DFT results

Task: estimate the rev-vdW-DF2 result for the reaction Mo(acac)* → Mo* + acac* on Mo(321) (acac: acetylacetonate) (remark: this method puts whole depositions too far uphill).
Answer: Δ_rE for separately adsorbed species -0.03 eV

Q: What does rev-vdW-DF2 + harmonic transition-state theory give for O out-diffusion at the Cu(100) surface (oxygen at 1.7 atoms per nm², moving from its lowest energy minimum at depths of 2.15 to 4.3 Å to its lowest at depths up to 2.15 Å)?
A: The base-10 logarithm of the rate constant in s⁻¹ at 200 °C is 6.8, the base-10 logarithm of the rate constant in s⁻¹ at 300 °C is 7.9 and the base-10 logarithm of the rate constant in s⁻¹ at 400 °C is 8.6.

Task: estimate the binary-encounter-Bethe (BEB) theory on Hartree-Fock orbitals with an ωB97M-V threshold result for gaseous Ru(allyl)Cl(CO)3 (name: (allyl)tricarbonylchlororuthenium) (remark: not checked against measurements; Hartree-Fock's electronic state may differ from DFT's).
Answer: electron-impact TICS at 70 eV 21.8 Å², electron-impact TICS at 100 eV 21.9 Å², electron-impact TICS at 200 eV 18.1 Å², electron-impact TICS at 500 eV 11.0 Å² and electron-impact TICS at 1000 eV 6.75 Å²

Task: estimate the r2SCAN-D4//ωB97X-D3(BJ) result for the gas-phase dissociative ionization e⁻ + SnEtCl2 → SnEtCl + Cl⁺ + 2 e⁻ (remark: not checked against measurements).
Answer: reaction threshold energy from thermochemistry at 0 K 15.87 eV